Simulation summary

Rh [Fm-3m], randomly distributed substitutional Ag on Rh sites, N_defects/N_sites = 5.8/100, static ions, directional average by PBEsol + Kubo-Greenwood -> residual resistivity 12.9 μΩ cm, residual resistivity per defect concentration 2.2 μΩ cm per % of sites
NiAl [Pm-3m], randomly placed Nb atoms on Al sites, 2.8 per 100 lattice sites, or 6% of the Al sites, begun with parallel moments, atoms at rest, averaged over directions, two spin channels in parallel by LDA + Kubo-Greenwood on PBEsol geometries (remark: spin mixing could raise it) -> residual resistivity 38.9 μΩ cm, residual resistivity per defect concentration 14 μΩ cm per % of sites
Ta [Im-3m], randomly distributed substitutional Br on Ta sites, N_defects/N_sites = 3.0/100, static ions, directional average by PBEsol + Kubo-Greenwood -> residual resistivity 21.7 μΩ cm, residual resistivity per defect concentration 7.2 μΩ cm per % of sites
Ir [Fm-3m], randomly placed Pt atoms on Ir sites, 5.8 per 100 lattice sites, atoms at rest, averaged over directions by PBEsol + Kubo-Greenwood (remark: spin-orbit coupling, which is left out, would probably raise it) -> residual resistivity 3.5 μΩ cm, residual resistivity per defect concentration 0.61 μΩ cm per % of sites